DFT results

With r²SCAN-D4//ωB97X-D3(BJ), we obtain for the gas-phase ion-pair formation e⁻ + MoFCl2 → MoCl2⁺ + F⁻ + e⁻ (remark: not checked against measurements) a thermochemical reaction threshold ΔE(0 K) of 10.53 eV.
With PBE0-D3(BJ)//ωB97X-D3(BJ), we obtain for the gas-phase dissociative ionization e⁻ + CH3CCl3 → CH3CCl2 + Cl⁺ + 2 e⁻ (parent molecule: 1,1,1-trichloroethane) a thermochemical reaction threshold ΔE(0 K) of 15.98 eV.
Calculations on the gas-phase dissociative ionization e⁻ + BCl2(NHMe) → BCl(NHMe)⁺ + Cl + 2 e⁻ with PBE0-D3(BJ)//ωB97X-D3(BJ) (remark: not checked against measurements) yield a thermochemical reaction threshold ΔE(0 K) of 11.81 eV.
Calculations on the gas-phase ion-pair formation e⁻ + SH(NEt2) → S(NEt2)⁺ + H⁻ + e⁻ with PBE0-D3(BJ)//ωB97X-D3(BJ) (remark: not checked against measurements) yield a thermochemical reaction threshold ΔE(0 K) of 9.70 eV.
Calculations on the gas-phase dissociative electron attachment e⁻ + dmap → (CH3)2NCH2C(O)CH3 + H⁻ (parent molecule: 1-dimethylamino-2-propoxyl radical) with ωB97M-V//ωB97X-D3(BJ) (remark: not checked against measurements) yield a thermochemical reaction threshold ΔE(0 K) of -0.16 eV.
With r²SCAN-D4//ωB97X-D3(BJ), we obtain for dissociative ionization of gaseous WCl5(C2H4) by electron impact to give WCl5 + C2H4⁺ + 2 e⁻ (remark: not checked against measurements) a thermochemical reaction threshold ΔE(0 K) of 10.51 eV.
Calculations on the gas-phase dissociative ionization e⁻ + RuCpCl → RuCl⁺ + Cp + 2 e⁻ with CCSD(T)//ωB97X-D3(BJ) (remark: not checked against measurements; some of this molecule's thresholds have a large triples correction) yield a thermochemical reaction threshold ΔE(0 K) of 12.96 eV.
Calculations on the gas-phase dissociative electron attachment e⁻ + Si(O)MeF → SiMeF + O⁻ with CCSD(T)//ωB97X-D3(BJ) (remark: not checked against measurements) yield a thermochemical reaction threshold ΔE(0 K) of 4.80 eV.
With r²SCAN-D4//ωB97X-D3(BJ), we obtain for the gas-phase dissociative electron attachment e⁻ + AlH2(NMe2) → AlH(NMe2) + H⁻ (remark: not checked against measurements) a thermochemical reaction threshold ΔE(0 K) of 2.78 eV.
Calculations on the gas-phase dissociative electron attachment e⁻ + Ir(CO)(PMe3) → Ir(PMe3)⁻ + CO with B2GP-PLYP-D3(BJ)//ωB97X-D3(BJ) (remark: not checked against measurements; includes a large, rough spin-orbit shift; a ground state's spin is unsure) yield a thermochemical reaction threshold ΔE(0 K) of 2.04 eV.
Calculations on the gas-phase dissociative electron attachment e⁻ + SiF4(NHMe2) → SiF3(NHMe2) + F⁻ with B2GP-PLYP-D3(BJ)//ωB97X-D3(BJ) (remark: not checked against measurements) yield a thermochemical reaction threshold ΔE(0 K) of 3.41 eV.
Calculations on the gas-phase dissociative ionization e⁻ + Mo(CO)4(CNMe) → Mo(CO)3(CNMe)⁺ + CO + 2 e⁻ (CNMe: methyl isocyanide) with ωB97M-V//ωB97X-D3(BJ) (remark: not checked against measurements; far from the other functionals) yield a thermochemical reaction threshold ΔE(0 K) of 8.39 eV.